Calculated properties

DFT-r2SCAN predicts that Cu₃Li₂KAs₂ in No. 166 has an electron effective mass for density of states calculations of 0.34 m0, an effective DOS N_c (T = 300 K) of 5e+18 cm⁻³, an energy difference between the first and second conduction bands of 0.59 eV, a m_h of 0.37 m0, a density of states effective mass of holes of 0.68 m0 and an effective density of states in the valence band at 300 K of 1.4e+19 cm⁻³.
r²SCAN+rVV10 predicts that C₁₆H₂₈N₂O₁₆S₂ in No. 2 has an electron effective mass for density of states calculations of 7.9 m0, an effective DOS N_c (T = 300 K) of 5.6e+20 cm⁻³, an energy difference between the first and second conduction bands of 0.40 eV, a m_h of 20 m0, a density of states effective mass of holes of 10 m0 and an effective density of states in the valence band at 300 K of 8.4e+20 cm⁻³.
DFT-r2SCAN predicts that Cr₃GaMn₂Se₈ in No. 166 has an electron effective mass for density of states calculations of 0.28 m0, an effective DOS N_c (T = 300 K) of 3.8e+18 cm⁻³, a CB1–CB2 separation within the CBM spin channel of 0.71 eV, a m_h of 1.3 m0, a density of states effective mass of holes of 2.4 m0 and an effective density of states in the valence band at 300 K of 9.5e+19 cm⁻³.
r²SCAN+rVV10 predicts that NaGaTe2 in I4/mcm has an electron effective mass for density of states calculations of 0.22 m0, an effective DOS N_c (T = 300 K) of 2.7e+18 cm⁻³, an energy difference between the first and second conduction bands of 2.70 eV, a m_h of 0.52 m0, a density of states effective mass of holes of 1.5 m0 and an effective density of states in the valence band at 300 K of 4.4e+19 cm⁻³.
DFT-r2SCAN predicts that AgNO₃ in No. 18 has an electron effective mass for density of states calculations of 4.0 m0, an effective DOS N_c (T = 300 K) of 2e+20 cm⁻³, an energy difference between the first and second conduction bands of 0.02 eV, a m_h of 4.4 m0, a density of states effective mass of holes of 6.5 m0 and an effective density of states in the valence band at 300 K of 4.1e+20 cm⁻³.
r²SCAN+U+rVV10 gives CoNiCsCl₆ in No. 149 an electron effective mass for density of states calculations of 21 m0, an effective DOS N_c (T = 300 K) of 2.4e+21 cm⁻³, a CB1–CB2 separation within the CBM spin channel of 0.00 eV, an energy separation to the opposite-spin conduction band minimum of 0.01 eV, a m_h of 6.2 m0 and a density of states effective mass of holes of 7.2 m0.
r²SCAN+U gives chiolite-type Fe₃Na₅F₁₄ in No. 128 an electron effective mass for density of states calculations of 17 m0, an effective DOS N_c (T = 300 K) of 1.8e+21 cm⁻³, a CB1–CB2 separation within the CBM spin channel of 0.00 eV, an energy separation to the opposite-spin conduction band minimum of 0.20 eV, a density of states effective mass of holes of 15 m0 and an effective density of states in the valence band at 300 K of 1.5e+21 cm⁻³.
r²SCAN+rVV10 predicts that Ga₂InYBr₆ in No. 146 has an electron effective mass for density of states calculations of 5.2 m0, an effective DOS N_c (T = 300 K) of 2.9e+20 cm⁻³, an energy difference between the first and second conduction bands of 0.09 eV, a m_h of 1.2 m0, a density of states effective mass of holes of 1.6 m0 and an effective density of states in the valence band at 300 K of 5e+19 cm⁻³.
DFT-r2SCAN gives CrTi₃P₆O₂₄ in No. 146 an electron effective mass for density of states calculations of 10 m0, an effective DOS N_c (T = 300 K) of 8.5e+20 cm⁻³, an energy difference between the first and second conduction bands of 0.01 eV, a m_h of 8.4 m0, a density of states effective mass of holes of 15 m0 and an effective density of states in the valence band at 300 K of 1.5e+21 cm⁻³.
r²SCAN+rVV10 predicts that ordered Hg₀.₅Cd₀.₅Se in No. 8 has an electron effective mass for density of states calculations of 0.029 m0, an effective DOS N_c (T = 300 K) of 1.2e+17 cm⁻³, an energy difference between the first and second conduction bands of 1.72 eV, a m_h of 0.71 m0, a density of states effective mass of holes of 1.5 m0 and an effective density of states in the valence band at 300 K of 4.5e+19 cm⁻³.
r²SCAN+rVV10 predicts that Ba₃OS₂ in No. 15 has an electron effective mass for density of states calculations of 2.1 m0, an effective DOS N_c (T = 300 K) of 7.7e+19 cm⁻³, an energy difference between the first and second conduction bands of 0.00 eV, a m_h of 4.5 m0, a density of states effective mass of holes of 7.6 m0 and an effective density of states in the valence band at 300 K of 5.3e+20 cm⁻³.
r²SCAN+rVV10 predicts that AuKCl₂ in No. 166 has an electron effective mass for density of states calculations of 0.77 m0, an effective DOS N_c (T = 300 K) of 1.7e+19 cm⁻³, an energy difference between the first and second conduction bands of 2.87 eV, a m_h of 3.9 m0, a density of states effective mass of holes of 7.4 m0 and an effective density of states in the valence band at 300 K of 5.1e+20 cm⁻³.
DFT-r2SCAN predicts that IrPt₃O₈ in No. 186 has an electron effective mass for density of states calculations of 10 m0, an effective DOS N_c (T = 300 K) of 8.5e+20 cm⁻³, a CB1–CB2 separation within the CBM spin channel of 1.01 eV, a m_h of 3.6 m0, a density of states effective mass of holes of 7.5 m0 and an effective density of states in the valence band at 300 K of 5.2e+20 cm⁻³.
DFT-r2SCAN predicts that La9AlGe3S21 in R3 has an electron effective mass for density of states calculations of 1.7 m0, an effective DOS N_c (T = 300 K) of 5.3e+19 cm⁻³, an energy difference between the first and second conduction bands of 0.07 eV, a m_h of 2.0 m0, a density of states effective mass of holes of 2.0 m0 and an effective density of states in the valence band at 300 K of 7e+19 cm⁻³.
r²SCAN+rVV10 predicts that AlCeBaS₄ in No. 11 has an electron effective mass for density of states calculations of 30 m0, an effective DOS N_c (T = 300 K) of 4.2e+21 cm⁻³, a CB1–CB2 separation within the CBM spin channel of 0.01 eV, a density of states effective mass of holes of 22 m0, an effective density of states in the valence band at 300 K of 2.6e+21 cm⁻³ and a spacing between the uppermost valence band and the next one of like spin of 0.02 eV.
r²SCAN+rVV10 gives YCmSe3 in Cmcm an electron effective mass for density of states calculations of 0.66 m0, an effective DOS N_c (T = 300 K) of 1.3e+19 cm⁻³, a CB1–CB2 separation within the CBM spin channel of 0.29 eV, a m_h of 0.60 m0, a density of states effective mass of holes of 0.74 m0 and an effective density of states in the valence band at 300 K of 1.6e+19 cm⁻³.
DFT-r2SCAN predicts that Mn₅MgSe₆ in No. 12 has an electron effective mass for density of states calculations of 1.0 m0, an effective DOS N_c (T = 300 K) of 2.5e+19 cm⁻³, a CB1–CB2 separation within the CBM spin channel of 0.01 eV, a m_h of 0.49 m0, a density of states effective mass of holes of 1.0 m0 and an effective density of states in the valence band at 300 K of 2.5e+19 cm⁻³.
r²SCAN+U predicts that Al₂FeLi₃O₆ in No. 12 has an electron effective mass for density of states calculations of 11 m0, an effective DOS N_c (T = 300 K) of 9.4e+20 cm⁻³, a CB1–CB2 separation within the CBM spin channel of 0.00 eV, a m_h of 7.1 m0, a density of states effective mass of holes of 17 m0 and an effective density of states in the valence band at 300 K of 1.7e+21 cm⁻³.
r²SCAN+rVV10 predicts that Sn₂P₂S₆ in No. 148 has an electron effective mass for density of states calculations of 4.2 m0, an effective DOS N_c (T = 300 K) of 2.2e+20 cm⁻³, an energy difference between the first and second conduction bands of 0.67 eV, a m_h of 0.81 m0, a density of states effective mass of holes of 2.9 m0 and an effective density of states in the valence band at 300 K of 1.3e+20 cm⁻³.
r²SCAN+rVV10 gives C₁₂H₁₈BBrN₃P in No. 2 an electron effective mass for density of states calculations of 13 m0, an effective DOS N_c (T = 300 K) of 1.1e+21 cm⁻³, an energy difference between the first and second conduction bands of 0.06 eV, a m_h of 46 m0, a density of states effective mass of holes of 13 m0 and an effective density of states in the valence band at 300 K of 1.1e+21 cm⁻³.
r²SCAN+U+rVV10 predicts that FeYCsCl₆ in No. 5 has an electron effective mass for density of states calculations of 10 m0, an effective DOS N_c (T = 300 K) of 8.1e+20 cm⁻³, a CB1–CB2 separation within the CBM spin channel of 0.18 eV, an energy separation to the opposite-spin conduction band minimum of 1.00 eV, a m_h of 37 m0 and a density of states effective mass of holes of 13 m0.
DFT-r2SCAN gives PtCu₄O₅ in No. 10 an electron effective mass for density of states calculations of 3.6 m0, an effective DOS N_c (T = 300 K) of 1.7e+20 cm⁻³, a CB1–CB2 separation within the CBM spin channel of 0.00 eV, a m_h of 3.1 m0, a density of states effective mass of holes of 3.8 m0 and an effective density of states in the valence band at 300 K of 1.9e+20 cm⁻³.
r²SCAN+rVV10 gives C₁₇H₁₇BrO₄ in No. 2 an electron effective mass for density of states calculations of 9.8 m0, an effective DOS N_c (T = 300 K) of 7.7e+20 cm⁻³, an energy difference between the first and second conduction bands of 0.02 eV, a m_h of 22 m0, a density of states effective mass of holes of 13 m0 and an effective density of states in the valence band at 300 K of 1.2e+21 cm⁻³.
DFT-r2SCAN predicts that PuScAgS₄ in No. 74 has an electron effective mass for density of states calculations of 17 m0, an effective DOS N_c (T = 300 K) of 1.8e+21 cm⁻³, a CB1–CB2 separation within the CBM spin channel of 0.00 eV, a m_h of 1.5 m0, a density of states effective mass of holes of 1.8 m0 and an effective density of states in the valence band at 300 K of 6.2e+19 cm⁻³.